## NbNi (R-3m)
r2SCAN+rVV10 results
elongation of the equilibrium shape: 1
flatness of the equilibrium shape: 1.02
share of the equilibrium shape on its main form of face: 29 %
mean surface energy of the equilibrium shape: 2.872 J/m²
formation energy of a 5 nm particle: 0.099 eV per atom
sphericity of the equilibrium shape: 0.97

## YScIn (P63/mmc)
r2SCAN+rVV10 results
elongation of the equilibrium shape: 1
flatness of the equilibrium shape: 1.02
share of the equilibrium shape on its main form of face: 42 %
mean surface energy of the equilibrium shape: 1.27 J/m²
formation energy of a 5 nm particle: -0.234 eV per atom
sphericity of the equilibrium shape: 0.95